Calculated properties

With DFT-r2SCAN, we obtain for CaGe2Ru2 (I4/mmm) an a-axis resistivity at 300 K of 22 uOhm cm and a c-axis resistivity at 300 K of 43 uOhm cm.
With DFT-r2SCAN, we obtain for BaGe3Mg4 (P4/mmm) a Ba RMS displacement per axis at 0 K of 0.040 Å, a Mg RMS displacement per axis at 0 K of 0.060 Å and a Ge RMS displacement per axis at 0 K of 0.043 Å.
Calculations on MgNi4CoO8 (P-1) with r²SCAN+U and HSE06 yield a frequency of the most intense IR-active phonon of 525 cm^-1, an integrated intensity of the strongest infrared absorption band of 1792 km/mol, a total intensity of the IR-active modes of 7111 km/mol and a highest polar LO phonon frequency of 683 cm^-1.
With DFT-r2SCAN, we obtain for Cu2O5Sc2 (Pna21) an average second-order on-site IFC of Cu atoms of 213 N/m, an average second-order on-site IFC of Sc atoms of 218 N/m and an average second-order on-site IFC of O atoms of 189 N/m.
With r²SCAN+rVV10, we obtain for S2Se4W3 (P-6m2) a volume per atom of 20.4 Å3/atom.
Calculations on CoMn5 (Cmmm) with DFT-r2SCAN yield a largest phonon frequency in the Brillouin zone of 260 cm^-1, a ⟨ωph⟩ of 176 cm^-1, a Debye temperature θD from the average phonon frequency of 338 K, a largest phonon band gap of 0 cm^-1, a zero-point energy of 32.8 meV per atom and a specific heat capacity at constant volume cV (T = 298 K) of 0.421 J g⁻¹ K⁻¹.
With r²SCAN+rVV10, we obtain for CdCl5CsTl2 (I4/mcm) a vibrational Helmholtz free energy at 50 K of 16 meV per atom, a vibrational Helmholtz free energy at 100 K of 6 meV per atom, a vibrational Helmholtz free energy at 200 K of -28 meV per atom, a vibrational Helmholtz free energy at 298 K of -74 meV per atom, a vibrational Helmholtz free energy at 600 K of -259 meV per atom and a vibrational Helmholtz free energy at 1000 K of -565 meV per atom.
Calculations on PtVO4 (I41md) with r²SCAN and HSE06 yield a static dielectric constant κ of 25.5.